{"formula": "ScSH(11-20)", "sg": "No. 187", "case": "film thickness 3.5 Å", "xc": "HSE03", "electron affinity (EA) [eV]": 5.44}
{"formula": "Y2V2O7(110)", "sg": "No. 12", "case": "film thickness 16.0 Å", "xc": "HISS", "remark": "doubtful", "electron affinity (EA) [eV]": 2.30}
{"formula": "BiSb3Se6", "sg": "P21/m", "case": "(100) surface, 11.4 Å film", "xc": "HSE06", "electron affinity (EA) [eV]": 4.30}
{"formula": "rock-salt strontium polonide(001)", "case": "film thickness 10.1 Å", "xc": "HSEsol", "electron affinity (EA) [eV]": 2.38}